Simulation summary

formula  space group  case  functional  result
VMoC  P3m1  -  r2SCAN+SOC  near-Fermi-level density of states (DOS, window half-width ≈ 0.4 eV) 0.477 states/eV per atom
Y2NiPd7P4  C2/m  large pair separation  DFT-r2SCAN  near-Fermi-level density of states (DOS, window half-width ≈ 0.4 eV) 0.394 states/eV per atom; pair interaction energy E_int (negative values indicate attraction) -0.078 eV
Sc3Cu2Zn3  P-62m  neutral helium interstitial defect (He_i), 24-atom supercell  DFT-r2SCAN  near-Fermi-level density of states (DOS, window half-width ≈ 0.4 eV) 0.664 states/eV per atom
SrHg2InBi  C2/m  -  DFT-HSE06  near-Fermi-level density of states (DOS, window half-width ≈ 0.4 eV) 0.198 states/eV per atom